Crystal & System & Functional & Remark & O K-edge absorption cross section at the 1st of 2 peaks [Mb] & Absolute height of the 2nd of 2 peaks in the oxygen K-edge absorption spectrum [Mb] \\
\hline
amorphous InGaZnO4 (cooled at 3 K/ps) & O atom (of a hydroxyl; neighbours Zn at 2.02 Å (which has 4 O), Ga at 2.16 Å (5 O), In at 2.32 Å (6 O); H at 0.991 Å; 0.99 Å from the defect) at interstitial H (charge +1; as a hydroxyl; nearest metals Zn at 2.4 Å, Zn at 2.5 Å, In at 2.6 Å, Ga at 2.9 Å and In at 3.0 Å), 1 eV broadening, energy scale calibrated to ZnO's measured peak & LAK with a full core hole on r2SCAN geometries & not checked against measurements; a learned potential made the glass; includes a lasting rearrangement of the glass & 1.14 & 1.55 \\